near-interface O_i at the GaN(1-100)/SiO$_2$ interface, 0.5 Å into the amorphous SiO2 from interface 1, bonded to 2 Si at charge 0, bonded to 2 Si at charge -2 | TASK (remark: one site in one model; the defect moves or rebonds away from this site; not converged with the cell's size; the same calculation in HSE06 missed its lab check) | transition level above valence band of GaN (0/-2) 2.30 eV